Simulation summary

With r2SCAN on r2SCAN+rVV10 geometries, we obtain for a surface Rh atom (bonded to 9 Rh, and to 2 C of the adsorbate; 0.2 Å above the adsorbate-free surface's top heavy atom) beside intact adsorbed dicobalt hexacarbonyl tert-butylacetylene on clean Rh(111) (1.01 nm⁻² coverage) (remark: at best metastable, as a reacted form is lower) an initial-state Bader charge of Rh (no core hole) of 0.05 e and a q_Bader(Rh) with the core hole (hole charge included) of -0.06 e.